Calculated properties

Q: What does r2SCAN give for tetragonal Co$_4$MgSi$_6$ (space group I$\bar{4}$2m, #121)?
A: The bulk modulus is 167 GPa.

Task: estimate the r2SCAN result for CoIrPd (space group Pmmn).
Answer: net moment 0.71 μB per atom